Calculated properties

finite-field PBEsol run on α-cristobalite SiO2(101) with 4.9 single silanols per nm², those unreacted O-H bonds that were held in place (4 per cell) around the step O-Ru(EtCp)* + N2H4 → O-Ru(NHNH2)* + EtCpH (earlier: Ru(EtCp)(dmpd) binds at O-H and loses dmpd as Hdmpd; dmpd = 2,4-dimethylpentadienyl), 1.6 nm² cell (remark: not checked against measurements; another conformer than in r2SCAN+rVV10; the product may have lower forms; each bond is taken as a local mode) finished: integrated molar absorption coefficient summed over their IR stretching bands (after the step, field normal to the surface) = 17 km/mol
finite-field PBEsol run on (110)-oriented silicon with hydrogen surface termination outside the reaction site, those unreacted Si-H bonds that were held in place (8 per cell) around the step Si2H6(g) → SiH3* + SiH3* (at two bonded surface atoms (bare Ge and bare Ge)), 1.3 nm² cell (remark: not checked against measurements; the product may have lower forms; each bond is taken as a local mode) finished: integrated molar absorption coefficient summed over their IR stretching bands (after the step, field normal to the surface) = 40 km/mol
finite-field PBEsol run on a-InGaZnO4 (6.9 OH/nm²), those unreacted O-H bonds that were held in place (1 per cell) around the step O-H* + AlMe3 → O-AlMe2* + CH4, 1.2 nm² cell (remark: not checked against measurements; one small patch, and a learned potential made the glass; each bond is taken as a local mode) finished: total IR int. of their str. modes (before step, out-of-plane E-field) = 16 km/mol
finite-field PBEsol run on Ge(111), with one H on each top Ge atom, those unreacted Ge-H bonds that were held in place (4 per cell) around the step Ge-H* + Hf(NMe2)4 → Ge-Hf(NMe2)3* + HNMe2, 1.2 nm² cell (remark: not checked against measurements; each bond is taken as a local mode) finished: total IR int. of their str. modes (before step, out-of-plane E-field) = 95 km/mol
finite-field PBEsol run on surface-hydroxylated α-Al2O3(0001) with bridge-bonded OH at an areal density of 15.3 nm⁻², those unreacted O-H bonds that were held in place (15 per cell) around the step O-H* + HfCl4 → O-HfCl3* + HCl, 1.4 nm² cell (remark: not checked against measurements; each bond is taken as a local mode) finished: total IR int. of their str. modes (before step, out-of-plane E-field) = 89 km/mol